We ran HSE06 on r2SCAN geometries on an O atom (bonded to 3 In; 2.85 Å from the defect) at interstitial H (charge +1; as a hydroxyl; nearest metals Ga at 2.4 Å, In at 2.5 Å, Ga at 2.5 Å, In at 2.5 Å and In at 2.6 Å) in amorphous In-Ga oxide (In:Ga = 3:1) (remark: such values missed their lab check; a learned potential made the glass; the structure isn't a minimum in HSE06) and found that its C_Q (e²qQ/h) of ¹⁷O is 6.53 MHz.
We ran r²SCAN on an O atom (bonded to 2 In and 1 Ga; 1.78 Å from the defect) at interstitial H (charge +1; as a hydroxyl; nearest metals In at 2.6 Å, In at 2.6 Å, In at 2.9 Å, Ga at 3.1 Å and In at 3.1 Å) in amorphous InGaZnO4 of low density (5.24 g/cm³) (remark: such values missed their lab check; a learned potential made the glass) and found that its C_Q (e²qQ/h) of ¹⁷O is 3.52 MHz and its EFG tensor asymmetry is 0.25.
We ran LAK on r2SCAN geometries on an O atom (bonded to 1 In and 2 Ga; 3.86 Å from the defect) at interstitial H (charge -1; as H on metal; nearest metals In at 1.7 Å, Ga at 2.5 Å, Ga at 2.6 Å, Zn at 3.2 Å and Ga at 3.3 Å) in In-Ga-Zn oxide (amorphous, 2:2:1 metal atomic ratio) (remark: such values missed their lab check; a learned potential made the glass; usually not the lowest form at this charge; includes a lasting rearrangement of the glass) and found that its C_Q (e²qQ/h) of ¹⁷O is 4.36 MHz.
We ran LAK on r2SCAN geometries on an O atom (bonded to 2 In and 2 Zn; 3.31 Å from the defect) at interstitial H (charge +1; as a hydroxyl; nearest metals Zn at 2.6 Å, In at 2.6 Å, In at 2.6 Å, Zn at 3.0 Å and Ga at 3.0 Å) in In-Ga-Zn oxide (amorphous, 2:1:1 metal atomic ratio) (remark: such values missed their lab check; a learned potential made the glass) and found that its C_Q (e²qQ/h) of ¹⁷O is 2.41 MHz.
We ran LAK on r2SCAN geometries on an O atom (bonded to 3 Ga and 1 Zn at 1.83 to 2.11 Å) in In-Ga-Zn oxide (amorphous, 1:3:6 metal atomic ratio) (defect-free, quenched sample 2) (remark: such values missed their lab check; a learned potential made the glass) and found that its C_Q (e²qQ/h) of ¹⁷O is 2.59 MHz.
When an O atom (bonded to 2 In and 1 Ga at 1.82 to 2.08 Å) in In-Ga-Zn oxide (amorphous, 1:2:1 metal atomic ratio) (defect-free, quenched sample 3) is calculated with LAK on r2SCAN geometries (remark: such values missed their lab check; a learned potential made the glass), the C_Q (e²qQ/h) of ¹⁷O is 4.58 MHz.
We ran r²SCAN on an O atom (bonded to 1 Ga and 2 Zn; 3.18 Å from the defect) at an O vacancy (charge 0; the missing O was bonded to 1 Ga and 3 Zn; nearest metals Zn at 1.3 Å, Zn at 1.6 Å, Zn at 1.8 Å, Ga at 2.3 Å and Zn at 3.3 Å) in a-GaZnO (Ga:Zn = 1:5) (remark: such values missed their lab check; a learned potential made the glass) and found that its C_Q (e²qQ/h) of ¹⁷O is 5.43 MHz and its EFG tensor asymmetry is 0.39.
We ran HSE06 on r2SCAN geometries on an O atom (bonded to 3 In and 1 Ga; to 2 In and 1 Ga without the defect; 2.89 Å from the defect) at an O vacancy (charge 0; the missing O was bonded to 2 In and 2 Zn; nearest metals Zn at 1.7 Å, In at 2.0 Å, Zn at 2.3 Å, In at 2.5 Å and In at 3.2 Å) in In-Ga-Zn oxide (amorphous, 3:1:2 metal atomic ratio) (remark: such values missed their lab check; a learned potential made the glass; it may ionize in a larger cell) and found that its C_Q (e²qQ/h) of ¹⁷O is 3.13 MHz.
When an O atom (bonded to 1 In, 1 Ga and 1 Zn; 3.24 Å from the defect) at an O vacancy holding one H (charge +1; as H on metal; the missing O was bonded to 1 In and 2 Ga; nearest metals Ga at 1.8 Å, In at 2.1 Å, Ga at 2.8 Å, Ga at 3.2 Å and Ga at 3.2 Å) in In-Ga-Zn oxide (amorphous, 1:3:2 metal atomic ratio) is calculated with LAK on r2SCAN geometries (remark: such values missed their lab check; a learned potential made the glass), the C_Q (e²qQ/h) of ¹⁷O is 5.37 MHz.
We ran HSE06 on r2SCAN geometries on an O atom (bonded to 1 In and 3 Zn; 3.04 Å from the defect) at interstitial H (charge -1; as a hydroxyl; nearest metals Zn at 2.3 Å, In at 2.5 Å, Zn at 2.5 Å, In at 2.6 Å and Ga at 2.7 Å) in amorphous In-Ga-Zn oxide (In:Ga:Zn = 2:1:2) (remark: such values missed their lab check; a learned potential made the glass; it may ionize in a larger cell; metals trap two of the electrons, and in HSE06 such forms are almost never as stable as charge +1; includes a lasting rearrangement of the glass) and found that its C_Q (e²qQ/h) of ¹⁷O is 1.71 MHz.
We ran HSE06 on r2SCAN geometries on an O atom (bonded to 1 Ga and 2 Zn; 3.69 Å from the defect) at interstitial H (charge +1; as a hydroxyl; nearest metals Zn at 2.4 Å, In at 2.5 Å, In at 2.8 Å, In at 3.0 Å and In at 3.1 Å) in In-Ga-Zn oxide (amorphous, 5:1:3 metal atomic ratio) (remark: such values missed their lab check; a learned potential made the glass) and found that its C_Q (e²qQ/h) of ¹⁷O is 5.04 MHz.
We ran LAK on r2SCAN geometries on an O atom (bonded to 4 In; 3.51 Å from the defect) at an O vacancy holding one H (charge +1; as H on metal; the missing O was bonded to 4 In; nearest metals In at 2.2 Å, In at 2.2 Å, In at 2.3 Å, In at 2.3 Å and In at 3.4 Å) in In-Ga-Zn oxide (amorphous, 10:1:1 metal atomic ratio) (remark: such values missed their lab check; a learned potential made the glass) and found that its C_Q (e²qQ/h) of ¹⁷O is 1.94 MHz.
When an O atom (bonded to 4 In at 2.18 to 2.33 Å) (the higher in coupling of 2 such) in amorphous In₂O₃ (defect-free, quenched sample 1) is calculated with r²SCAN (remark: such values missed their lab check; a learned potential made the glass), the C_Q (e²qQ/h) of ¹⁷O is -1.21 MHz and the EFG tensor asymmetry is 0.60.